Crystal, Case, Functional, Remark, Activation energy of non-dissociative desorption at 250 °C (Arrhenius) [eV], log10 of the molecular desorption rate constant in s⁻¹ at 150 °C, log10 of the molecular desorption rate constant in s⁻¹ at 250 °C, log10 of the molecular desorption rate constant in s⁻¹ at 350 °C
unpassivated a-HfO2 slab without adsorbates, "tricarbonyl(trimethylenemethane)ruthenium adsorbed on a full inhibitor layer of butanethiol (bound by BuSH → C4H9S* + H*; 0.8 per nm²), 1.19 nm² cell", transition-state theory on HSE06-D3(BJ)//r²SCAN+rVV10, not checked against measurements; one patch of a glass that a learned potential made; with estimated vibrations, 1.19, 2.9, 5.6, 7.4